First-principles data

rev-vdW-DF2 gives gaseous AlC7H16N, the monomer of Al2(C5H10N)2(Me)4 (C5H10N has SMILES [NH-]C1CCCC1) (from the crystal structure (P41212, Z = 4, primitive cell)) a dipole moment of 0.48 D.
LDA predicts that monoclinic HfO$_2$ (P21/c) with compensating vacancies on 3.12% of the O sites and 12.5 cat.% La successively filling adjacent cation planes perpendicular to the b axis of the polar phase (Hf$_{28}$La$_4$O$_{62}$ periodic cell, no epitaxial constraint, relaxed lattice) has a mean static permittivity (at fixed strain) of 19.2, a lowest principal static permittivity (at fixed strain) of 16.8, a middle principal static permittivity (at fixed strain) of 19.6 and a highest principal static permittivity (at fixed strain) of 21.2.
HSE06 on r2SCAN+rVV10 geometries predicts that a free-standing (001) slab of polar orthorhombic (Pca21) ZrO$_2$ with 2 cation layers (polar axis along c, 2 H$_2$O adsorbed on each surface per 27 Å² cell) (remark: not checked against measurements; includes the effect of the field from its faces' net charge; it may have no barrier to the lower form; only metastable) has an excess energy per surface area (mean of both faces, relative to the crystal and free H2O at 0 K) of 0.022 J/m² and an energy relative to the bulk monoclinic (P21/c) phase and free H2O at 0 K of 81.1 meV per cation.
RPBE gives the $\mathrm{N_{Ge}}$-$\mathrm{Sn_{Ge}}$ complex in diamond-cubic Ge (at the experimental lattice constant, q = -1, point group Cs) (remark: the structure may be metastable in r2SCAN) a mean distance from N to 2 Ge neighbours (for the defect's N, 64-site cell, one k-point) of 1.927 Å.
(RPA+rSE)@PBEsol//r2SCAN+rVV10 gives the reaction 1/2 I2(g) → I(surface) on initially bare Si(100), with buckled dimers (p(2×2)), after adsorbing 3.4 I per nm² (1.18 nm² cell) (remark: r2SCAN+rVV10 missed its lab check on metals) a mean reaction energy (from zero up to this coverage) of -1.96 eV.
RPBE ΔSCF on r2SCAN+rVV10 geometries predicts that a C atom (in a molecule with no bond to the surface; bonded to 3 H and C; one of 3 alike) of intact adsorbed NEt3 on clean Cu(111) surface (1.14 nm⁻² coverage) (remark: its lab check passed, but had no case like this; the hole is probably overscreened in this small cell; a charge-transfer final state, so the main line may lie higher) has a core-level C 1s binding energy (from the Fermi level, calibrated to one measured line) of 284.98 eV.
LAK on r2SCAN geometries gives an In atom (bonded to 6 O at 2.11 to 2.25 Å) (the lower in coupling of 2 such) in amorphous oxide with a metal composition of In:Ga:Zn = 10:1:1 (quenched structure 5, no defects) (remark: such values missed their lab check, which had only other elements; a learned potential made the glass) a quadrupole coupling C_Q of ¹¹⁵In of 130 MHz.
B3LYP-D4/C-PCM predicts that aqueous-phase scission of the molybdenum–oxygen bond in MoO$_2$(OH)-OMoO$_2$OH (a molecular model for MoO$_3$) by HF (no further explicit waters, etchant at 1 mol/L, a path on which the metal first binds the new group) (remark: this method missed its lab check; the metal has fewer neighbors than in many solids, so may react far more easily than its film; the metal may hold too few waters; ωB97M-V's barriers on metals are below measured ones; forms with a further bridge, which can be much lower, were left out) has a Gibbs energy rise at 25 °C (between the two points that set ωB97M-V's barrier) of 46.5 kJ/mol.
HSE06 on r2SCAN+rVV10 geometries predicts that HfO$_2$ in the orthorhombic Pbcn structure with 6.25% Gd on the cation sublattice and 1.56% charge-compensating vacancies on the O sublattice (lattice-matched to the polar phase's (111) plane under +2% biaxial strain, own minimum-energy orientation, cation disorder from a single Hf$_{30}$Gd$_2$O$_{63}$ SQS) (remark: not checked against measurements; 4f levels left out) has a calculated band gap (counting any defect levels) of 5.11 eV.
optB88-vdW//rev-vdW-DF2 predicts that H$_2$* + F* → HF* + H* on Ir(211) predosed to 14.6 F per nm² (surface cell area 1.09 nm²) (remark: not checked against measurements; the layer rearranges into a higher form than its reference, and a lower one may exist; an adsorbed state may be short-lived; the layer rearranges into a lower form than its reference; the layer has a lower arrangement that the search missed) has a reaction energy (each species adsorbed separately) of -1.52 eV.
harmonic transition-state theory on optB88-vdW//rev-vdW-DF2 gives the splitting of surface-bound Si$_3$H$_8$ into surface-bound SiH$_3$SiH$_2$SiH$_2$ and H on the Co/Si-terminated (100) face of CoSi already carrying 4.3 PF$_3$ adsorbates per square nanometer (surface cell area 1.17 nm²) (remark: the same calculation in rev-vdW-DF2 missed its lab check on clean surfaces' barriers; an adsorbed state may be short-lived) a log10 of the backward rate constant in s⁻¹ (300 °C, per site at unit coverages) of 11.4.
LDA gives rock-salt SrO with 4 Mg for Sr in 16 formula units (one quasi-random cell, stress-free, space group P1, pseudocubic axes a ≤ b ≤ c, single domain at 0 K and fixed strain) (remark: not checked against measurements) a permittivity between fields of ±1 MV/cm (along a) of 28.0, a polarization induced by 1 MV/cm (along a, in the stiffer sense) of 2.24 μC/cm², an energy density stored at 1 MV/cm (along a, in the stiffer sense) of 1.09 J/cm³, a polarization induced by 1 MV/cm (along a, in the softer sense) of 2.54 μC/cm² and an energy density stored at 1 MV/cm (along a, in the softer sense) of 1.29 J/cm³.
HSE06+D3(BJ) predicts that Mo_Al near the interface of monolayer MoS$_2$ capped with amorphous Al$_2$O$_3$ (within a-Al$_2$O$_3$, 2.3 Å beyond interface 1, first shell of 4 O) (remark: one site in one model; includes a wider rearrangement of the stack; not converged with the cell's size; this method missed its lab check) has a transition level above valence band of amorphous Al2O3 (+2/+1) of 1.64 eV and a transition level below conduction band of amorphous Al2O3 (+2/+1) of 3.80 eV.
LAK on r2SCAN geometries gives a Zn atom (bonded to 6 O; 3.68 Å from the defect) at an O vacancy (charge 0; the missing O was bonded to 1 In, 1 Ga and 2 Zn; nearest metals Ga at 1.4 Å, Zn at 1.6 Å, Zn at 1.7 Å, In at 2.7 Å and Zn at 3.3 Å) in amorphous oxide with a metal composition of In:Ga:Zn = 5:1:6 (remark: such values missed their lab check; a learned potential made the glass) a quadrupole coupling C_Q of ⁶⁷Zn of -18.0 MHz.
r2SCAN on HSE06 geometries gives Ta on Hf's site next to interstitial H in HfO2 (Pca21) (charge -3, spin 1/2, about C1 symmetry, nucleus: O with 3 Hf at 2.10 to 2.24 Å and 1 Ta at 2.33 Å, 2.33 Å from the atom with the most spin) (remark: the electron may be partly the host's own; the sign means little, as η is near 1) a quadrupole coupling eQVzz/h of ¹⁷O of -1.26 MHz.
r2SCAN+rVV10 gives the etch step *ZnCl + HCl(g) → *ZnCl-Cl + H (on 1 S) (HCl splitting its H-Cl bond; once the site has reacted with 1 HCl) on bare zinc-blende ZnS(110) (1.22 nm² cell) (remark: the saddle covers only a later part of the step) a zero-point correction to the activation barrier (from the adsorbed state) of -0.05 eV and a zero-point correction to the transition-state energy (relative to the separated reactants) of -0.03 eV.